First-principles data

formula & space group & functional & result \\
\hline
cubic BaAu4Sb & F-43m & DFT (PBEsol) & direction-averaged Drude plasma frequency 3.385 eV; orientation-averaged ρλ product 25.13 10⁻¹⁶ Ω m²; Poisson's ratio νH in the Hill approximation 0.409; polycrystalline longitudinal elastic wave velocity vl 3.055 km/s; isotropic aggregate VS 1.199 km/s; Debye temperature ΘD from the average sound velocity 144.8 K \\
cubic CaAgAl4 & F-43m & DFT (PBEsol) & direction-averaged Drude plasma frequency 5.936 eV; orientation-averaged ρλ product 9.442 10⁻¹⁶ Ω m² \\